Simulation summary

Calculations on monoclinic C8H10O4 (space group P2_1/c) with r2SCAN+rVV10 yield a distance to the next valence band of 0.00 eV.